First-principles data

Compound & System & Method & Remark & Result \\
\hline
HfI4 adsorbed on amorphous HfO2 with 6.7 OH per nm² & coverage 0.84 per nm², intact & r2SCAN+rVV10 & not checked against measurements; one small patch, and a learned potential made the glass & binding energy to the surface (negative if bound) -2.93 eV \\
single gas-phase pair of neutral He and Y atoms & lowest electronic state found, relative to the separate atoms & scalar-relativistic MP2 & not checked against measurements & interatomic potential at 0.7 Å 77.77 eV; interatomic potential at 0.8 Å 50.68 eV; interatomic potential at 0.9 Å 34.15 eV; interatomic potential at 1 Å 23.36 eV; interatomic potential at 1.1 Å 16.00 eV; interatomic potential at 1.2 Å 10.91 eV \\
[In(NH3)(H2O)5]3+ = [In(NH3)(OH)(H2O)4]2+ + H+ (aqueous) & - & ωB97M-V/SMD//B3LYP-D4 with 12 explicit outer waters plus a DLPNO-CCSD(T) correction found without them & the same calculation in ωB97M-V/SMD missed its lab check; the method's mean absolute error on like measurements is 1.9 log units & acid ionization constant (pK_a) at 25 °C 2.8 \\
clean Mo(110) & F atom (in F4W; bonded to W, and to Mo of the surface; one of 3 alike) of the adsorbed product of the step WF5* → WF4* + F* (earlier: WF6 dissociates at its bond to F), coverage 0.89 per nm² & r2SCAN+rVV10 & the product may have lower forms & length of the F–W bond 1.96 angstrom; r(F_ads–Mo_surf) 2.29 angstrom; height h above the top non-H atom of the adsorbate-free slab 2.3 angstrom \\
C2H2* → CHC* + H* on Ru(0001) & - & harmonic transition-state theory on r2SCAN+rVV10//rev-vdW-DF2 & the same calculation in rev-vdW-DF2 missed its lab check on barriers & log10 k_fwd (s⁻¹) at 200 °C 7.6; log10 k_fwd (s⁻¹) at 300 °C 8.6; log10 k_fwd (s⁻¹) at 400 °C 9.4; log10 of the backward rate constant in site⁻¹ s⁻¹ at 300 °C and unit coverages 6.4; log10 of the probability of reaction per surface impingement from the gas at 300 °C 0.0 \\
Sn_4 cluster on α-cristobalite SiO2(101) with 4.9 single silanols per nm² & lowest form found, unreacted with the surface & r2SCAN+rVV10 & this method missed its lab check; may include a change of the surface itself & binding energy of one atom to the rest of the adsorbed cluster, relative to an isolated adatom (positive if bound) 3.08 eV \\
OH-terminated amorphous Al2O3 (7.2 OH nm⁻²) & (1,3-cyclohexadiene)(p-cymene)ruthenium adsorbed, 1.11 nm² cell & optB88-vdW//r2SCAN+rVV10 & not checked against measurements; includes a surface proton's move; one patch of a glass that a learned potential made; the slab has a lower form & molecular adsorption energy (negative if bound) -1.49 eV \\
short-circuited HfN(111)/Al0.67Sc0.33N(0001)/HfN(111) capacitor with a wurtzite film and N-terminated electrodes & 8 cation planes thick, ordered alloy with zigzag chains of the rarer cation, rock-salt HfN strained to fit the film, abrupt single-domain model & self-consistent HSE06 on r2SCAN+rVV10 geometries & not checked against measurements; an electrode reconstructed; a hybrid is unreliable in the metal & electric field across the film thickness (negative when opposing the polarisation) -5.3 MV/cm \\
t-Hf0.5Zr0.5O2:Lu (P42/nmc) with 6.25% Lu on the cation sublattice and 1.56% charge-compensating V_O on the O sublattice & clamped to the polar phase's (001) plane at +2% biaxial strain, in its own lowest orientation, one quasi-random Hf15Zr15Lu2O63 cell & r2SCAN+rVV10 & the tetragonal cell is distorted, and is tetragonal only on average & mass density ρ 7.990 g/cc; effective infrared-active mode frequency 346 1/cm \\
Tm-substituted polar orthorhombic ZrO2 with Tm on 18.8% of cation sites and 4.69% of the O sites vacant to compensate it & stress-free, one quasi-random Zr26Tm6O61 cell & r²SCAN & not checked against measurements; the polar phase is strongly distorted & lattice constant a 5.252 angstrom; lattice constant b 5.138 angstrom; c-axis lattice constant 5.156 angstrom \\
gas-phase dissociative ionization e⁻ + BeMe → Be + CH3⁺ + 2 e⁻ & - & CCSD(T)//ωB97X-D3(BJ) & not checked against measurements & 0 K thermochemical threshold energy 11.87 eV \\
gas-phase reaction MgCpEt → MgCp + Et & - & CCSD(T)//PBE0-D3(BJ) & not checked against measurements & reaction enthalpy for bond cleavage at 298 K 241.4 kJ/mol \\
reaction IrF* + H* → Ir* + HF* on Ir(211) & - & rev-vdW-DF2 & this method puts whole depositions too far uphill & reaction energy with each species adsorbed separately 1.26 eV \\
transition state in the aqueous cleavage of the Ge-Si bond of GeH(GeH3)(SiH3)-SiH3 (a cluster model of SiGe) by HF2⁻ & 3 further explicit waters, etchant at 1 mol/L, direct path with no adduct; at this point: Si-F forms, Ge-F forms, Ge-Si breaks and H transfer & ωB97M-V/SMD//B3LYP-D4 & - & Ge-Si Wiberg bond order (bond to the leaving group) 0.11; intrinsic atomic orbital (IAO) charge on the Ge center 0.50 e; intrinsic atomic orbital (IAO) charge of the departing silicon 0.01 e; Wiberg bond index of the forming Ge–F bond 0.48 \\
gas-phase EI fragmentation SnH2(CO) + e⁻ → [SnH(CO)]⁺ + H + 2e⁻ & - & B2GP-PLYP-D3(BJ)//ωB97X-D3(BJ) & not checked against measurements & 0 K thermochemical threshold energy 9.49 eV \\
gas-phase reaction [CaMe2]2 → 2 CaMe2 & - & ωB97M(2)//PBE0-D3(BJ) & not checked against measurements & ΔH_diss(298 K) 212.7 kJ/mol \\